Task: estimate the PBEsol result for diffusion of S along the (10-12)[1-210] symmetric tilt GB in hcp Ru (remark: the same calculation in r2SCAN missed its lab check).
Answer: S_Ru–V_Ru pair migration barrier along [1-210] 2.02 eV, S_Ru–V_Ru pair migration barrier along [10-1-1] 2.61 eV, S interstitial/interstitialcy migration energy, [1-210] direction 1.07 eV and S interstitial/interstitialcy migration energy, [10-1-1] direction 3.44 eV